[LDA] GaAl5As6 (space group Pm) (remark: doubtful: it includes the strain energy of another functional's geometry): formation energy = -0.47 eV/atom
[rSCAN] CoPt3Ge2Si2 (space group Pm, #6) (remark: doubtful: it includes the strain energy of another functional's geometry): formation energy = -0.49 eV/atom
[PBE] TaTi2CN2 (space group P3m1, #156): formation energy = -0.96 eV/atom
[r2SCAN] BiScO3 (space group Pm-3m, #221): formation energy = -2.23 eV/atom
[PBEsol] Ge5S2Se3 (space group C2/m, #12): formation energy = -0.25 eV/atom
[PBE] V6AlP (space group Pm-3, #200): formation energy = -0.38 eV/atom
[MACE-MPA-0 (machine-learned potential)] MgCdZn2O4 (space group Pm, #6): formation energy = -1.55 eV/atom
[PBE+U] BaSmNi2O5 (space group P4/mmm, #123): formation energy = -2.30 eV/atom